DFT results

compound	space group	functional	remark	structural energy difference ΔE relative to the hcp phase [meV per atom]
cubic titanium (Ti)	Fm-3m	MEAM (force field)	-	48.24
cubic hafnium (Hf)	Im-3m	PBE	doubtful: it includes the strain energy of another functional's geometry	181.0
β-Zr	Im-3m	MEAM (force field)	-	18.93